First-principles data

O at the Σ13 (31-40)[0001] symmetric tilt grain boundary in hcp Ru, substituting for Ru 0.7 Å from the boundary plane, one solute atom per 0.83 nm² / DFT-r2SCAN (remark: this method missed its lab check; the solute relaxes over 1 Å off that site) / ΔE_seg from a bulk Ru interstitial site (negative = attractive): -1.29 eV